Q: What does HSE12s give for a Pd_B center in cubic BAs (1 in 27)?
A: The calculated max. energy gap near E_F is 0.313 eV and the calculated energy gap between occupied and unoccupied states is 0.000 eV.
When undoped BAs (F-43m) is measured, the band gap is 1.8 eV (approximate value).

Q: What does DFT (LDA) give for chalcopyrite ZnSiP2 (I-42d, No. 122)?
A: The calculated max. energy gap near E_F is 1.183 eV and the calculated energy gap between occupied and unoccupied states is 1.183 eV.
In experiments on it, the band gap is 2.13 eV (77 K, pseudodirect, possibly indirect or defect-related; E perpendicular to c, absorption).